Within GGA-PBEsol, Hf on Co's site in B20 CoSi (P213) (remark: not checked against measurements) is found to have an algebraically smallest eigenvalue of Pij, the elastic dipole tensor (positive if the crystal expands) of 21.3 eV, a median of the three elastic dipole tensor eigenvalues (positive when the crystal tends to expand) of 21.3 eV and a highest principal component of the elastic dipole tensor, P_max (positive for expansion of the host) of 28.5 eV.

Within GGA-PBEsol, an aluminum-vacancy complex (Al_Ni–V_Ni) in cubic Ni (Fm-3m, cubic) (in the lowest form on its migration path) (remark: a rival form or path lies close; the same calculation in RPBE missed its lab check) is found to have an algebraically smallest eigenvalue of Pij, the elastic dipole tensor (positive if the crystal expands) of -3.5 eV, a median of the three elastic dipole tensor eigenvalues (positive when the crystal tends to expand) of -2.5 eV and a highest principal component of the elastic dipole tensor, P_max (positive for expansion of the host) of -1.7 eV.

The aluminum–oxygen complex (Al_Ga–Oᵢ) in monoclinic Ga₂O₃ (in its lowest form at each charge) was studied in r²SCAN (remark: not checked against measurements), where its lowest eigenvalue of the elastic dipole tensor in charge state 0 (positive for lattice expansion) equals 1.1 eV, its second-largest principal component of the elastic dipole tensor for charge state 0 (positive if the defect expands the lattice) equals 5.5 eV and its highest principal component of the elastic dipole tensor, P_max (charge state 0, positive for expansion of the host) equals 11.9 eV.

Within HSE, a substitutional copper impurity at the indium site (Cu_In) in zincblende InP (F-43m, cubic) (in its lowest form at each charge) is found to have a lowest eigenvalue of the elastic dipole tensor in charge state 0 (positive for lattice expansion) of -9.0 eV, a second-largest principal component of the elastic dipole tensor for charge state 0 (positive if the defect expands the lattice) of -9.0 eV and a highest principal component of the elastic dipole tensor, P_max (charge state 0, positive for expansion of the host) of -3.3 eV.

Within HSE, interstitial H next to interstitial H in hexagonal La2O3 (P-3m1) (in its lowest form at each charge) (remark: the pair may not be bound; not checked against measurements) is found to have a lowest principal value of the elastic dipole tensor for q = -2, EF = E_VBM (positive = expansive) of 2.5 eV, an intermediate principal value of the elastic dipole tensor (positive = expansive) for charge state -2, Fermi level at the VBM of 10.4 eV and a largest principal value of the elastic dipole tensor in charge state -2 with the Fermi level at the VBM (positive for lattice expansion) of 11.9 eV.

A lithium interstitial defect (Liᵢ) in sapphire (Al₂O₃) (in the lowest form on its migration path) was studied in GGA-PBEsol (remark: a rival form or path lies close; not checked against measurements), where its lowest principal value of the elastic dipole tensor for q = +1, EF = E_VBM (positive = expansive) equals -0.6 eV, its intermediate principal value of the elastic dipole tensor (positive = expansive) for charge state +1, Fermi level at the VBM equals -0.6 eV and its largest principal value of the elastic dipole tensor in charge state +1 with the Fermi level at the VBM (positive for lattice expansion) equals 18.4 eV.

A substitutional cadmium impurity at the silicon site (Cd_Si) in β-Si₃N₄ (P6₃/m, hexagonal) (in its lowest form at each charge) was studied in DD-r2SCAN (remark: not checked against measurements), where its lowest principal value of the elastic dipole tensor for q = -2, EF = E_VBM (positive = expansive) equals 20.3 eV, its intermediate principal value of the elastic dipole tensor (positive = expansive) for charge state -2, Fermi level at the VBM equals 29.6 eV and its largest principal value of the elastic dipole tensor in charge state -2 with the Fermi level at the VBM (positive for lattice expansion) equals 30.6 eV.

A substitutional cobalt impurity at the scandium site (Co_Sc) in L12 ScAl₃ was studied in r²SCAN (remark: not checked against measurements), where its algebraically smallest eigenvalue of Pij, the elastic dipole tensor (positive if the crystal expands) equals -6.0 eV, its median of the three elastic dipole tensor eigenvalues (positive when the crystal tends to expand) equals -6.0 eV and its highest principal component of the elastic dipole tensor, P_max (positive for expansion of the host) equals -0.3 eV.

Within r²SCAN, interstitial Zr in BN (F-43m) (in the lowest form on its migration path) (remark: not checked against measurements) is found to have a lowest principal value of the elastic dipole tensor for q = +2, EF = E_VBM (positive = expansive) of 49.8 eV, an intermediate principal value of the elastic dipole tensor (positive = expansive) for charge state +2, Fermi level at the VBM of 61.5 eV and a largest principal value of the elastic dipole tensor in charge state +2 with the Fermi level at the VBM (positive for lattice expansion) of 90.0 eV.

Within HSE, a substitutional bismuth impurity at the indium site (Bi_In) in bixbyite In₂O₃ (in its lowest form at each charge) (remark: not checked against measurements) is found to have a lowest principal value of the elastic dipole tensor for q = +2, EF = E_VBM (positive = expansive) of 3.3 eV, an intermediate principal value of the elastic dipole tensor (positive = expansive) for charge state +2, Fermi level at the VBM of 3.3 eV and a largest principal value of the elastic dipole tensor in charge state +2 with the Fermi level at the VBM (positive for lattice expansion) of 6.9 eV.

The lithium–hydrogen complex (Li_Mg–Hᵢ) in rocksalt MgO (in its lowest form at each charge) was studied in r²SCAN (remark: not checked against measurements), where its lowest eigenvalue of the elastic dipole tensor in charge state 0 (positive for lattice expansion) equals -0.9 eV, its second-largest principal component of the elastic dipole tensor for charge state 0 (positive if the defect expands the lattice) equals 1.5 eV and its highest principal component of the elastic dipole tensor, P_max (charge state 0, positive for expansion of the host) equals 5.7 eV.

The aluminum–oxygen complex (Al_C–O_C) in cubic diamond (C) (in its lowest form at each charge) was studied in HSE, where its lowest eigenvalue of the elastic dipole tensor in charge state 0 (positive for lattice expansion) equals 20.4 eV, its second-largest principal component of the elastic dipole tensor for charge state 0 (positive if the defect expands the lattice) equals 29.6 eV and its highest principal component of the elastic dipole tensor, P_max (charge state 0, positive for expansion of the host) equals 51.8 eV.

Within HSE, a potassium interstitial defect (Kᵢ) in 4H-SiC (P6₃mc, hexagonal) (in the lowest form on its migration path) (remark: depends on the cell's size; not checked against measurements) is found to have a lowest principal value of the elastic dipole tensor for q = +1, EF = E_VBM (positive = expansive) of 17.5 eV, an intermediate principal value of the elastic dipole tensor (positive = expansive) for charge state +1, Fermi level at the VBM of 17.5 eV and a largest principal value of the elastic dipole tensor in charge state +1 with the Fermi level at the VBM (positive for lattice expansion) of 49.9 eV.

Within HSE, the tungsten–hydrogen complex (W_Hf–Hᵢ) in monoclinic HfO₂ (P2₁/c, monoclinic) (in its lowest form at each charge) (remark: the supercell may bias an open shell's anisotropy; not checked against measurements) is found to have a lowest principal value of the elastic dipole tensor for q = +1, EF = E_VBM (positive = expansive) of -4.2 eV, an intermediate principal value of the elastic dipole tensor (positive = expansive) for charge state +1, Fermi level at the VBM of -2.1 eV and a largest principal value of the elastic dipole tensor in charge state +1 with the Fermi level at the VBM (positive for lattice expansion) of 0.9 eV.

Within HSE, a silver interstitial defect (Agᵢ) in monoclinic ZrHfO₄ (Pc, monoclinic) (an ordered alloy, in the lowest form on its migration path) (remark: a rival form or path lies close; not checked against measurements) is found to have a lowest principal value of the elastic dipole tensor for q = +1, EF = E_VBM (positive = expansive) of 19.8 eV, an intermediate principal value of the elastic dipole tensor (positive = expansive) for charge state +1, Fermi level at the VBM of 22.3 eV and a largest principal value of the elastic dipole tensor in charge state +1 with the Fermi level at the VBM (positive for lattice expansion) of 28.9 eV.

Within HSE, B on Ga's site next to interstitial H in zinc-blende GaAs (F-43m) (in its lowest form at each charge) is found to have a lowest principal value of the elastic dipole tensor for q = +1, EF = E_VBM (positive = expansive) of -6.0 eV, an intermediate principal value of the elastic dipole tensor (positive = expansive) for charge state +1, Fermi level at the VBM of -5.9 eV and a largest principal value of the elastic dipole tensor in charge state +1 with the Fermi level at the VBM (positive for lattice expansion) of -0.8 eV.

The hydrogen–oxygen complex (Hᵢ–Oᵢ) in α-quartz SiO₂ (in its lowest form at each charge) was studied in HSE (remark: not checked against measurements), where its lowest principal value of the elastic dipole tensor for q = -1, EF = E_VBM (positive = expansive) equals -0.1 eV, its intermediate principal value of the elastic dipole tensor (positive = expansive) for charge state -1, Fermi level at the VBM equals 5.7 eV and its largest principal value of the elastic dipole tensor in charge state -1 with the Fermi level at the VBM (positive for lattice expansion) equals 6.9 eV.

Within DD-r2SCAN, the carbon–nitrogen complex (C_Si–Nᵢ) in c-Si (in its lowest form at each charge) is found to have a lowest principal value of the elastic dipole tensor for q = +1, EF = E_VBM (positive = expansive) of -23.1 eV, an intermediate principal value of the elastic dipole tensor (positive = expansive) for charge state +1, Fermi level at the VBM of -10.4 eV and a largest principal value of the elastic dipole tensor in charge state +1 with the Fermi level at the VBM (positive for lattice expansion) of -0.1 eV.

A substitutional arsenic impurity at the silicon site (As_Si) in C54-TiSi₂ was studied in r²SCAN (remark: not checked against measurements), where its algebraically smallest eigenvalue of Pij, the elastic dipole tensor (positive if the crystal expands) equals 1.0 eV, its median of the three elastic dipole tensor eigenvalues (positive when the crystal tends to expand) equals 2.5 eV and its highest principal component of the elastic dipole tensor, P_max (positive for expansion of the host) equals 2.8 eV.

Within DD-r2SCAN, Hg on Zr's site in monoclinic ZrO2 (P21/c) (in its lowest form at each charge) (remark: not checked against measurements) is found to have a lowest principal value of the elastic dipole tensor for q = -2, EF = E_VBM (positive = expansive) of 7.1 eV, an intermediate principal value of the elastic dipole tensor (positive = expansive) for charge state -2, Fermi level at the VBM of 12.7 eV and a largest principal value of the elastic dipole tensor in charge state -2 with the Fermi level at the VBM (positive for lattice expansion) of 18.8 eV.

Interstitial H in Si2N2O (Cmc21) (in the lowest form on its migration path) was studied in r²SCAN (remark: a rival form or path lies close; not checked against measurements), where its lowest principal value of the elastic dipole tensor for q = +1, EF = E_VBM (positive = expansive) equals -4.9 eV, its intermediate principal value of the elastic dipole tensor (positive = expansive) for charge state +1, Fermi level at the VBM equals -3.3 eV and its largest principal value of the elastic dipole tensor in charge state +1 with the Fermi level at the VBM (positive for lattice expansion) equals -2.3 eV.

Si on Ni's site in MnP-type NiSi (Pnma) was studied in r²SCAN (remark: not checked against measurements), where its algebraically smallest eigenvalue of Pij, the elastic dipole tensor (positive if the crystal expands) equals 3.8 eV, its median of the three elastic dipole tensor eigenvalues (positive when the crystal tends to expand) equals 6.2 eV and its highest principal component of the elastic dipole tensor, P_max (positive for expansion of the host) equals 11.0 eV.

Within DD-r2SCAN, Hf on In's site next to interstitial F in InGaZnO4 (P2/m) (with its cations ordered, in its lowest form at each charge) (remark: not checked against measurements) is found to have a lowest eigenvalue of the elastic dipole tensor in charge state 0 (positive for lattice expansion) of 0.2 eV, a second-largest principal component of the elastic dipole tensor for charge state 0 (positive if the defect expands the lattice) of 5.5 eV and a highest principal component of the elastic dipole tensor, P_max (charge state 0, positive for expansion of the host) of 6.4 eV.

A substitutional nitrogen impurity at the sulfur site (N_S) in zincblende ZnS (in its lowest form at each charge) was studied in DD-r2SCAN (remark: not checked against measurements), where its lowest eigenvalue of the elastic dipole tensor in charge state 0 (positive for lattice expansion) equals -5.0 eV, its second-largest principal component of the elastic dipole tensor for charge state 0 (positive if the defect expands the lattice) equals -5.0 eV and its highest principal component of the elastic dipole tensor, P_max (charge state 0, positive for expansion of the host) equals -2.9 eV.

A boron interstitial defect (Bᵢ) in zincblende SiGe (an ordered alloy, in its lowest form at each charge) was studied in HSE (remark: not checked against measurements), where its lowest principal value of the elastic dipole tensor for q = +1, EF = E_VBM (positive = expansive) equals -1.7 eV, its intermediate principal value of the elastic dipole tensor (positive = expansive) for charge state +1, Fermi level at the VBM equals 0.7 eV and its largest principal value of the elastic dipole tensor in charge state +1 with the Fermi level at the VBM (positive for lattice expansion) equals 0.7 eV.

Within r²SCAN, a substitutional tantalum impurity at the aluminum site (Ta_Al) in wurtzite AlN (P6₃mc, hexagonal) (in its lowest form at each charge) (remark: not checked against measurements) is found to have a lowest principal value of the elastic dipole tensor for q = +1, EF = E_VBM (positive = expansive) of 6.2 eV, an intermediate principal value of the elastic dipole tensor (positive = expansive) for charge state +1, Fermi level at the VBM of 9.3 eV and a largest principal value of the elastic dipole tensor in charge state +1 with the Fermi level at the VBM (positive for lattice expansion) of 9.7 eV.

Within r²SCAN, the germanium–vacancy complex (Ge_Ga–V_Ga) in wurtzite GaN (in the lowest form on its migration path) (remark: a rival form or path lies close; not checked against measurements) is found to have a lowest principal value of the elastic dipole tensor for q = -2, EF = E_VBM (positive = expansive) of 0.1 eV, an intermediate principal value of the elastic dipole tensor (positive = expansive) for charge state -2, Fermi level at the VBM of 0.4 eV and a largest principal value of the elastic dipole tensor in charge state -2 with the Fermi level at the VBM (positive for lattice expansion) of 4.8 eV.

A substitutional silver impurity at the tin site (Ag_Sn) in rutile SnO₂ (P4₂/mnm, tetragonal) (in its lowest form at each charge) was studied in DD-r2SCAN (remark: the supercell may bias an open shell's anisotropy; not checked against measurements), where its lowest eigenvalue of the elastic dipole tensor in charge state 0 (positive for lattice expansion) equals -5.0 eV, its second-largest principal component of the elastic dipole tensor for charge state 0 (positive if the defect expands the lattice) equals -2.2 eV and its highest principal component of the elastic dipole tensor, P_max (charge state 0, positive for expansion of the host) equals 3.9 eV.

Within r²SCAN, a manganese-vacancy complex (Mn_Au–V_Au) in face-centered cubic Au (in the lowest form on its migration path) (remark: a rival form or path lies close; the same calculation in PBEsol missed its lab check) is found to have an algebraically smallest eigenvalue of Pij, the elastic dipole tensor (positive if the crystal expands) of -9.3 eV, a median of the three elastic dipole tensor eigenvalues (positive when the crystal tends to expand) of -9.1 eV and a highest principal component of the elastic dipole tensor, P_max (positive for expansion of the host) of -9.1 eV.

Within HSE, a vacancy of O in alpha-quartz GeO2 (P3121) (in its lowest form at each charge) (remark: not checked against measurements) is found to have a lowest eigenvalue of the elastic dipole tensor in charge state 0 (positive for lattice expansion) of -6.9 eV, a second-largest principal component of the elastic dipole tensor for charge state 0 (positive if the defect expands the lattice) of -1.4 eV and a highest principal component of the elastic dipole tensor, P_max (charge state 0, positive for expansion of the host) of 0.4 eV.

A substitutional magnesium impurity at the tantalum site (Mg_Ta) in θ-TaN was studied in GGA-PBEsol (remark: not checked against measurements), where its algebraically smallest eigenvalue of Pij, the elastic dipole tensor (positive if the crystal expands) equals -5.9 eV, its median of the three elastic dipole tensor eigenvalues (positive when the crystal tends to expand) equals 1.5 eV and its highest principal component of the elastic dipole tensor, P_max (positive for expansion of the host) equals 1.5 eV.

An aluminum-vacancy complex (Al_Ru–V_Ru) in hexagonal close-packed Ru (in the lowest form on its migration path) was studied in r²SCAN (remark: a rival form or path lies close; the same calculation in PBEsol missed its lab check), where its algebraically smallest eigenvalue of Pij, the elastic dipole tensor (positive if the crystal expands) equals -8.2 eV, its median of the three elastic dipole tensor eigenvalues (positive when the crystal tends to expand) equals -8.1 eV and its highest principal component of the elastic dipole tensor, P_max (positive for expansion of the host) equals -3.9 eV.